Simulation summary

Formula; System; Functional; Remark; EB(Hf 4f7/2) (adsorbate-free surface E_vac = 0, calibrated to one experimental line) [eV]
HfO₂(001) (monoclinic, aminated, 3.8 bridging NH₂ + 3.8 bridging OH per nm²); "surface Hf atom (bonded to 5 O and N, and to N of the adsorbate; 1.2 Å below the adsorbate-free surface's top heavy atom) beside intact adsorbed NH3, at a coverage of 0.95/nm²"; r²SCAN ΔSCF on r²SCAN+rVV10 geometries; "its lab check passed, but had no case like this; the surface is metastable, as it has a lower form; its calibration, in a metal, may not carry over; less sure for a transition metal in a compound"; 20.62